First-principles data

Formula	Space group	System	Theory	Remark	Substitutional energy [eV]
trigonal Ta2WSe4Te2	P3m1, #156	substitutional As on the Se site (As_{Se}) (site 2 of 4), on 1 of 16 sublattice sites	DFT (LDA)	doubtful: it includes the strain energy of another functional's geometry	1.68
Zn2Si2PAs3	C2	S substituting for P, 1 in 4	PBEsol+D3	doubtful: it includes the strain energy of another functional's geometry	0.41